First-principles data

When the hexagonal As2CuF2GaLa4 (0001) surface (space group P63/mmc, #194) is calculated with DFT-r2SCAN, the E_vac − EF is 1.64 eV. When orthorhombic ordered SnTe0.5Se0.5 (space group Pmc21, #26) is calculated with r2SCAN+rVV10, the enthalpy of formation is -0.36 eV per atom. We ran a learned potential, on a structure that the potential relaxed and DFT didn't on monoclinic Cd15OSrTe31Zn16 (space group Cm, #8) and found that its volume after relaxation with a machine-learning interatomic potential instead of DFT is 30.47 Å^3/atom, its MLIP formation energy (MLIP-relaxed structure, no DFT relaxation) is -0.601 eV per atom and its MLIP energy above competing phases (MLIP-relaxed structure, no DFT relaxation) is 40 meV/atom. When the tetragonal GaKSe2 (1 1 0) surface (space group I4/mcm, #140) is calculated with r2SCAN+rVV10, the ionisation energy is 3.43 eV. When rhombohedral HfN3Ta (space group R3c, #161) is calculated with HSE06 with spin-orbit coupling, the difference between the direct and fundamental band gaps (HSE06+SOC) is 0.00 eV and the HSE06 energy gap without minus with spin-orbit interaction is 0.04 eV. When YGaF6 (space group R-3) is calculated with DFT-r2SCAN, the shear modulus G is 23 GPa and the Young's modulus E is 42 GPa. When triclinic ordered Rb0.5Na0.25Li0.25Sr0.125Ca0.875I3 (space group P1, #1) is calculated with r2SCAN+rVV10, the bulk modulus is 13 GPa. When orthorhombic PdPt2Si (space group Cmcm, #63) is calculated with DFT-r2SCAN, the cell volume per atom is 15.3 Å^3/atom. We ran r2SCAN+rVV10 on tetragonal K2MgSe4Sn (space group I-42m, #121) and found that its cell volume per atom is 27.5 Å^3/atom. We ran r2SCAN+rVV10 on tetragonal AsGaGe2 (space group I-42d, #122) and found that its cell volume per atom is 22.9 Å^3/atom. When monoclinic Gd2MgNiO6 (space group P21/c, #14) is calculated with DFT-r2SCAN, the bulk modulus is 174 GPa. We ran G0W0 from r2SCAN on hexagonal LiNa2Sb (space group P63/mmc, #194) (start: r²SCAN) and found that its minimum over k of Ec(k) − Ev(k) in r2SCAN-based G0W0 is 1.87 eV and its G₀W₀/r²SCAN gap difference Eg(direct) − Eg(fundamental) is 0.00 eV. When monoclinic As2MgO5 (space group P21/c, #14) is calculated with DFT-r2SCAN, the magnetic moment per atom is 0.00 μB per atom. We ran DFT-r2SCAN on Sr2CoAlO6 (space group Fm-3m) and found that its largest atomic magnetic moment is 0.96 Bohr magnetons, its saturation magnetic polarisation Js is 0.22 T, its absolute DOS spin polarization at EF is 100 % and its ferromagnetic stabilization energy relative to the lowest competing magnetic order is 51 meV per magnetic atom. When C15 Al2Y (elements: metals) is calculated with DFT-PBEsol, the minimum swap energy ΔE_swap over pairs of unlike atoms is 3.28 eV. We ran DFT-HSE06 on monoclinic CuLuO6Y2 (space group P2/c, #13) and found that its computed energy gap is 2.04 eV. We ran DFT-r2SCAN on orthorhombic AlLiMg2S4 (space group Pmn21, #31) and found that its density is 2.05 g cm⁻³, its ΔE vs. competing phases is 11 meV/atom and its cohesive energy (E_coh) is 4.12 eV per atom. When H_i in monoclinic Al2O7Si2 (space group P21/c, #14) is calculated with DFT-r2SCAN, the binding energy (BE) of one additional H atom is -3.05 eV, the effective volume of one added hydrogen atom is 2.0 Å³ and the M_tot(host cell + one H atom) − M_tot(host cell) is 1 Bohr magnetons. When tetragonal GaNi2Pt (space group P4/mmm, #123) is calculated with DFT-PBEsol, the shear modulus G is 86 GPa and the Young's modulus E is 228 GPa. We ran r2SCAN+rVV10 on trigonal CrInNbO7 (space group P-3, #147) and found that its computed energy gap is 2.30 eV. When hexagonal F3KZn (space group P63/mmc, #194) is calculated with PBEsol, with faces that a learned potential relaxed and DFT didn't, the E_f (5 nm NP, from slabs relaxed by MLIP, not DFT) is -2.475 eV per atom. We ran DFT-r2SCAN on the orthorhombic NaRhSn (1 0 1) surface (space group Pnma, #62) (remark: on (101), C next to Rh, O to Na, Rh and Sn) and found that its r2SCAN dissociative adsorption energy of CO2 (adjacent fragments) is -1.50 eV. When Cd2CoTeO6 (space group P21/c) is calculated with DFT-r2SCAN, the density is 7.30 g cm⁻³, the ΔE vs. competing phases is 51 meV/atom and the cohesive energy (E_coh) is 3.87 eV per atom. We ran vdW-DF-cx on LiSmSi (space group P4/nmm) and found that its density is 5.00 g cm⁻³, its ΔE vs. competing phases is 36 meV/atom and its density of states at the Fermi energy is 0.32 per eV per atom.